We ran HSE06 hybrid DFT on the P_Si defect near the polar-face SiO2/4H-SiC interface (2.3 Å into the amorphous SiO2 from interface 2, the C face, (000-1), of 4H-SiC against SiO2, at a site bonded to 1 C + 3 O) (remark: one site in one model) and found that its total spin moment in charge state 0 is 1 μ_B, its minimum bond length at the P atom (P–O bond), charge state 0 is 1.611 angstrom, its IAO charge of the P atom, charge state 0 is 1.32 e and its maximum on-site spin moment from Hirshfeld partitioning, on C, charge state 0 is 0.59 μ_B. We ran HSE06 hybrid DFT on Ga_i near the amorphous SiO2/amorphous InGaZnO4 interface, model 2 (0.5 Å into the amorphous InGaZnO4 from interface 2, bonded to 5 O at charge +3, bonded to 1 In + 3 O at charge +1) (remark: one site in one model) and found that its total spin moment in charge state +1 is 0.00 μ_B, its minimum bond length at the Ga atom (Ga–O bond), charge state +1 is 1.832 angstrom and its IAO charge of the Ga atom, charge state +1 is 0.65 e. When interstitial H near the interface of SiO2 on relaxed Si0.75Ge0.25(001) (0.2 Å into the Si0.75Ge0.25 from interface 1, bonded to 2 Si at charge +1, bonded to 1 Si at charge -1) is calculated with HSE06 hybrid DFT (remark: one site in one model), the total spin moment in charge state +1 is 0.00 μ_B, the minimum bond length at the H atom (H–Si bond), charge state +1 is 1.614 angstrom and the IAO charge of the H atom, charge state +1 is -0.19 e. When interstitial Si near the interface of HfO2/SiO2 on Si(001) (0.4 Å into the amorphous SiO2 from interface 2, the first interface of SiO2 with HfO2, bonded to 3 O + 1 Si at charge +2, bonded to 3 O + 1 Si at charge 0) is calculated with HSE06 hybrid DFT (remark: one site in one model), the total spin moment in charge state +2 is 0.00 μ_B, the minimum bond length at the Si atom (Si–O bond), charge state +2 is 1.611 angstrom and the IAO charge of the Si atom, charge state +2 is 1.41 e. When Ga on As's site near the interface of HfO2 on GaAs(110) (5.2 Å into the GaAs from interface 1, the upper (110) face of GaAs against HfO2, at a site bonded to 4 Ga) is calculated with HSE06 hybrid DFT (remark: one site in one model), the total spin moment in charge state +1 is 1 μ_B, the closest-neighbor bond length of the Ga atom, to another Ga, charge state +1 is 2.400 angstrom, the IAO charge of the Ga atom, charge state +1 is 0.03 e and the maximum on-site spin moment from Hirshfeld partitioning, on Ga, charge state +1 is 0.24 μ_B. When an S vacancy with 2 F atoms added near the interface between amorphous HfO2 and monolayer MoS2 (d = 1.5 Å from interface 1 into ML MoS2) is calculated with HSE06+D3(BJ) (remark: one site in one model; the defect moves or rebonds away from this site), the total spin moment in charge state +2 is 0.00 μ_B. We ran HSE06 hybrid DFT on an O vacancy with added 2 H near the interface of SiO2 on Si(001) (model 3) (0.4 Å into the amorphous SiO2 from interface 1) (remark: one site in one model) and found that its total spin moment in charge state +2 is 0.00 μ_B. We ran HSE06 hybrid DFT on a single oxygen vacancy near the interface between (100)-oriented orthorhombic HfO2 and the amorphous SiO2 beneath it (3.0 Å deep in the a-SiO2 layer measured from interface 1, bonded to 2 Si) (remark: one site in one model) and found that its total spin moment in charge state 0 is 0.00 μ_B and its d_min(Si–Si) across the vacancy, q = 0 is 2.38 angstrom. When Ga replacing Al near the interface of an amorphous Al2O3 layer on amorphous InGa3Zn2O8 (0.3 Å deep in the a-Al2O3 layer measured from interface 2, bonded to 4 O) is calculated with HSE06 hybrid DFT (remark: one site in one model), the total spin moment in charge state +2 is 0.00 μ_B, the minimum bond length at the Ga atom (Ga–O bond), charge state +2 is 1.806 angstrom and the IAO charge of the Ga atom, charge state +2 is 1.17 e. When interstitial-type O defect near the boundary of non-crystalline HfO2 on non-crystalline Al2O3 (0.9 Å into the amorphous HfO2 from interface 1, bonded to 1 Hf + 1 O at charge +2, bonded to 2 Al + 1 Hf at charge -2) is calculated with HSE06 hybrid DFT (remark: one site in one model; its depth differs with its charge), the total spin moment in charge state -2 is 0.00 μ_B, the minimum bond length at the O atom (O–Al bond), charge state -2 is 1.791 angstrom and the IAO charge of the O atom, charge state -2 is -0.88 e.